Computed values

r2SCAN+rVV10 gives Co3PdSe8 [No. 12] a nearest neighbours (Co–Se) of 2.36 Å and a nearest neighbours (Pd–Se) of 2.48 Å.

r2SCAN predicts that BaCu2F8 [No. 2] has a field gradient Vzz (Ba) of -17.6 ×10²¹ V/m², a field gradient's asymmetry (Ba) of 0.05, a quadrupole coupling size (Ba) of 100 MHz, a highest NQR line (Ba) of 50.2 MHz, a field gradient Vzz (Cu) of -10.2 ×10²¹ V/m² and a field gradient's asymmetry (Cu) of 0.03.

r2SCAN gives rhombohedral potassium iodate [No. 160] a gap slope with pressure of -145 meV/GPa, a theoretical gap slope with log volume of 3.58 eV, a theoretical least direct gap slope with log volume of 3.58 eV and a hydrostatic bulk modulus of 24.7 GPa.

r2SCAN+rVV10 predicts that Nb2NiSe4S2 [No. 12] has an interband ε2 (3 eV) of 8.8 and an interband ε2 (5 eV) of 10.

r2SCAN gives the 151Eu nuclear gamma resonance (NGR) spectrum of EuAu2Ge2 [No. 139] an isomer shift against EuF3 (Eu) of -10.9 mm/s, a quadrupole coupling (Eu) of -1.36 mm/s, a field gradient Vzz (Eu) of -1.08 ×10²¹ V/m² and a field gradient's asymmetry (Eu) of 0.19.

r2SCAN+rVV10 predicts that C13H17NO [No. 4] has a gap slope with pressure of -62.5 meV/GPa, a theoretical gap slope with log volume of 0.81 eV, a theoretical least direct gap slope with log volume of 1.57 eV and a hydrostatic bulk modulus of 13.0 GPa.

r2SCAN predicts that NiPdAs [No. 189] has a unscreened plasma energy of free electrons of 4.00 eV, a least unscreened plasma energy over polarisations of 3.94 eV, a sunlight absorbed by an opaque piece of 44 %, a daylight through a 10 nm film of 26 % and a mean interband ε2 from 800 to 2500 nm of 26.

r2SCAN gives Hf2Mo2C3 [C2/m] an absorption of a small sphere in water (400 to 700 nm) of 12 μm²/μm³ and an absorption of a small sphere in water (700 to 1350 nm) of 5.7 μm²/μm³.

r2SCAN gives TaFe2Ni9 [No. 123] a largest spin moment within a sphere of 3.28 μB.

r2SCAN gives the 119Sn nuclear gamma resonance (NGR) spectrum of Pd4GaSn2 [No. 1] a mean isomer shift against CaSnO3 or SnO2 of 1.83 mm/s.

r2SCAN predicts that LiTa3O8 [No. 51] has a distance to the next valence band of 0.00 eV.

r2SCAN gives Ca4H5Si3B5O20 [No. 1] a formation energy of -2.65 eV/atom.

r2SCAN gives Sr6Fe(CN2)2N3 [P21212] a magnetic moment of 0.00 μB/atom.

r2SCAN+U predicts that FeAlW2O8 [No. 2] has an electrons per atom (filled shells, Fe 3d) of 5.7, a band centre from the valence band top (filled shells, Fe 3d) of -6.65 eV, an electrons per atom (filled shells, Al 3p) of 0.6, a band centre from the valence band top (filled shells, Al 3p) of -6.16 eV, an electrons per atom (filled shells, W 5d) of 3.2 and a band centre from the valence band top (filled shells, W 5d) of -5.08 eV.

r2SCAN predicts that MgPd6Cu2 [P-3m1] has a states at the Fermi level of 0.79 per eV per atom.

r2SCAN predicts that YAuIn5 [No. 123] has a unscreened plasma energy of free electrons of 5.71 eV, a least unscreened plasma energy over polarisations of 4.96 eV, a lowest plasmon of 11.80 eV, a plasmonic quality −ε1/ε2 at 633 nm of 0.52, a sunlight absorbed by an opaque piece of 29 % and a daylight through a 10 nm film of 18 %.

r2SCAN predicts that Rh3Zn8 [C2/m] has a wavelength (dip in reflectance) of 400 nm and a reflectance (dip in reflectance) of 42 %.

r2SCAN gives Hf4CoNiAs2 [No. 6] a formation energy of -0.81 eV/atom.

r2SCAN gives HfZr2Ni4Bi2Sb2 [No. 121] a bulk modulus of 111 GPa.

r2SCAN predicts that Ti2FeNi9 [P4/mmm] (remark: metallic, and in good metals electrons carry most of the heat) has a bulk over shear modulus of 1.99, a longitudinal sound speed of 6.51 km/s, a transverse sound speed of 3.57 km/s, a mean sound speed of 3.98 km/s, a Debye temperature of 530 K and a minimum lattice thermal conductivity of 1.5 W/(m K).

r2SCAN gives Hf2SeS2 [No. 71] an absorption of a small sphere in water (400 to 700 nm) of 21 μm²/μm³ and an absorption of a small sphere in water (700 to 1350 nm) of 12 μm²/μm³.

r2SCAN+rVV10 gives Tl2ReCl2F4 [No. 12] a magnetic moment of 0.00 μB/atom.

r2SCAN gives CaLaMgZn [P4mm] a mean Bader charge (Ca) of 1.24 e, a mean Bader charge (La) of 0.90 e, a mean Bader charge (Mg) of -0.72 e and a mean Bader charge (Zn) of -1.42 e.

r2SCAN gives Co3Rh2Pt2 [No. 12] an elastic constant (C46) of -12.7 GPa.

r2SCAN predicts that CaGeSi [No. 166] has a mean Bader basin volume (Ca) of 14.8 Å³, a mean Bader basin volume (Ge) of 28.1 Å³ and a mean Bader basin volume (Si) of 26.4 Å³.

r2SCAN gives HfCuSi [No. 62] a resistivity times mean free path along worst axis of 23.2 ×10⁻¹⁶ Ω m².

r2SCAN predicts that HfTaMo [No. 74] has a states at the Fermi level per eV per atom of its element (Hf 5d) of 1.16, a states at the Fermi level per eV per atom of its element (Ta 5d) of 0.84 and a states at the Fermi level per eV per atom of its element (Mo 4d) of 0.52.

r2SCAN predicts that Ca2Cu2Ga [No. 71] has a states at the Fermi level of 0.42 per eV per atom.

r2SCAN shifted to the HSE06 gap predicts that AgPaSiO5 [C2/c] has a refractive index at 589 nm (at 17° from a) of 1.85, a refractive index at 589 nm (along b) of 1.89 and a refractive index at 589 nm (at 45° from c) of 1.91.

r2SCAN shifted to the HSE06 gap gives tetragonal strontium acetylide a refractive index at 589 nm (across c) of 1.79 and a refractive index at 589 nm (along c) of 2.08.

r2SCAN gives Zr3Zn4Sn2 [No. 12] a nearest neighbours (Zn–Zn) of 2.41 Å, a nearest neighbours (Zn–Sn) of 2.64 Å and a nearest neighbours (Zr–Zn) of 2.86 Å.

r2SCAN predicts that Ca8Pt2Ag [No. 8] has a mean Bader charge (Ca) of 1.14 e, a mean Bader charge (Pt) of -3.35 e and a mean Bader charge (Ag) of -2.39 e.